First-principles data

rhombohedral ordered FeTe₀.₇₅S₁.₂₅ (R3, #146)
functional: r2SCAN
remark: doubtful: it includes the strain energy of another functional's geometry
excess enthalpy over a mechanical mixture of Pa3̄ FeTe₂ and Pa3̄ FeS₂: 103.2 meV/atom